First-principles data

Calculations on BiPtF7 (P21/c) with r2SCAN yield an effective mass of electrons at an angle of 18° to the normal of the (100) plane of 1.0 mₑ, an effective electron mass at 18° to the c direction of 2.3 mₑ and a b-axis electron effective mass of 4.4 mₑ. Calculations on TlCrBr₄ (C2/c) with r2SCAN+U+rVV10 yield a b-axis electron effective mass of 1.4 mₑ, a m_e* (⊥ bc) of 1.6 mₑ and an effective mass of electrons along the crystallographic c axis of 3.3 mₑ. Calculations on γ-manganese oxyhydroxide with r2SCAN+U yield an effective electron mass at 33° to the ab-plane normal of 1.0 mₑ, an electron effective mass along a direction 33° from [100] of 6.5 mₑ and a b-axis electron effective mass of 11 mₑ. With r2SCAN, we obtain for CsTmP4O12·6H2O (C2/c) an effective electron mass at 19° to the ab-plane normal of 0.53 mₑ, an electron effective mass along a direction 19° from [100] of 0.54 mₑ and a b-axis electron effective mass of 0.55 mₑ. With r2SCAN, we obtain for BaSi₇P₁₀ (P1) an effective electron mass along a direction 26° from [010] of 0.23 mₑ, an effective electron mass at 34° to the ab-plane normal of 0.39 mₑ and an effective mass of electrons at an angle of 12° to the normal of the (100) plane of 1.3 mₑ. Calculations on BaPrSn2S6 (Pmc21) with r2SCAN yield a m_e*[100] of 0.24 mₑ, an effective mass of electrons along the crystallographic c axis of 0.38 mₑ and a b-axis electron effective mass of 0.38 mₑ. Calculations on Gd₂O₂Se (gadolinium oxyselenide) (P-3m1) with r2SCAN yield an electron effective mass in the ab plane of 0.90 mₑ and an effective mass of electrons along the crystallographic c axis of 0.91 mₑ. With r2SCAN, we obtain for Ti₄Fe₈GeSi₃ (R-3m) an electron effective mass in the ab plane of 2.1 mₑ and an effective mass of electrons along the crystallographic c axis of 2.1 mₑ. Calculations on C₁₂H₈AgN₃O₅ (P-1) with r2SCAN+rVV10 yield an effective electron mass at 28° to the [1−1−1] direction of 1.2 mₑ and an effective electron mass at 21° to the [111] direction of 3.0 mₑ. With r2SCAN+rVV10, we obtain for MgBeSn₂As₄ (I-4) an electron effective mass in the ab plane of 0.17 mₑ and an effective mass of electrons along the crystallographic c axis of 0.29 mₑ. Calculations on K2CeW3O12 (R-3m) with r2SCAN yield an electron effective mass in the ab plane of 26 mₑ and an effective mass of electrons along the crystallographic c axis of 11 mₑ. Calculations on Ba₂NdSbO₆ (R-3) with r2SCAN yield an electron effective mass in the ab plane of 0.49 mₑ and an effective mass of electrons along the crystallographic c axis of 0.50 mₑ. With r2SCAN+U, we obtain for BiNi2BP2O10 (P21/m) an effective electron mass at 25° to the ab-plane normal of 16 mₑ and an electron effective mass along a direction 25° from [100] of 35 mₑ. With r2SCAN+rVV10, we obtain for CsLiSnAs₂ (C2/m) a b-axis electron effective mass of 0.091 mₑ, an effective electron mass at 16° to the [101] direction of 0.32 mₑ and a [10−1]-direction electron mass of 0.42 mₑ. With r2SCAN+rVV10, we obtain for NaAcSe2 (R-3m) an electron effective mass in the ab plane of 0.51 mₑ and an effective mass of electrons along the crystallographic c axis of 0.55 mₑ. Calculations on CsUVO6 (P21/c) with r2SCAN yield a b-axis electron effective mass of 3.3 mₑ and an effective mass of electrons along the crystallographic c axis of 5.2 mₑ. Calculations on BaIn2P2 (R-3m) with r2SCAN+rVV10 yield an electron effective mass in the ab plane of 0.23 mₑ and an effective mass of electrons along the crystallographic c axis of 0.19 mₑ. Calculations on Tl₂OsCl₆ (thallium hexachloroosmate) (I4/mmm) with r2SCAN+rVV10 yield an electron effective mass in the ab plane of 6.7 mₑ and an effective mass of electrons along the crystallographic c axis of 4.4 mₑ. With r2SCAN, we obtain for CuPO₄ (I-4) an electron effective mass in the ab plane of 6.0 mₑ and an effective mass of electrons along the crystallographic c axis of 5.3 mₑ. Calculations on C₁₂H₁₂Br₃N₂Sb (P-1) with r2SCAN+rVV10 yield an effective electron mass at 10° to the [110] direction of 1.2 mₑ, an effective electron mass at 14° to the [1−10] direction of 2.4 mₑ and an effective electron mass at 15° to the ab-plane normal of 8.4 mₑ. Calculations on C₄H₁₄Li₂O₁₂P₄ (C2/c) with r2SCAN+rVV10 yield an effective electron mass at 5° to the c direction of 0.55 mₑ, an effective mass of electrons at an angle of 5° to the normal of the (100) plane of 0.86 mₑ and a b-axis electron effective mass of 0.90 mₑ. Calculations on Rb₃Bi₂PuTe₆ (C2/m) with r2SCAN+rVV10 yield an electron effective mass along a direction 9° from [100] of 14 mₑ and a b-axis electron effective mass of 31 mₑ. Calculations on Rb₃SmTb₂S₆ (C2/m) with r2SCAN+rVV10 yield a m_e*[100] of 0.49 mₑ, a b-axis electron effective mass of 0.49 mₑ and an electron effective mass perpendicular to the ab plane of 0.68 mₑ. With r2SCAN+U, we obtain for Cs2TlV3F12 (P-1) an effective electron mass at 8° to the [1−10] direction of 16 mₑ.